First-principles data

## bare (110) face of RuAl, surface Ru atom (bonded to 6 Al and 4 Ru, and to Ti of the adsorbate; 0.1 Å below the adsorbate-free surface's top heavy atom) beside intact adsorbed TiF4, surface coverage 1.00 nm⁻²
r2SCAN+rVV10 results
shortest bond length Ru-Al: 2.56 Å
longest bond length Ru-Al: 2.66 Å
shortest bond length Ru-Ru: 2.84 Å
longest bond length Ru-Ru: 3.06 Å
bond length Ru-Ti (to the adsorbate): 2.36 Å